Computed values

[r2SCAN+D3(BJ)] Si4Se5SO2 (C2) (remark: doubtful: it includes the strain energy of another functional's geometry): alloy formation enthalpy from the C2 parent compounds Si2S3O and Si2Se3O = 0.790 meV/atom